Computed values

amorphous SiO2 with 4.1 OH per nm², carrying the product of O-H* + Ru(dmpd)2 → O-Ru(dmpd)* + Hdmpd, reaction Ru(dmpd)* + H2 → RuH(dmpd)* + H* (with that H on an atom that held the fragment), 1.45 nm² periodic slab, gas held at 10 Pa / transition-state theory on rev-vdW-DF2//r²SCAN+rVV10 (remark: not checked against measurements; one patch of a glass that a learned potential made; the precursor's own reaction is doubtful; the slab has a lower form) / base-10 logarithm of the unimolecular rate constant from the adsorbed state in s⁻¹ at 250 °C: 5.4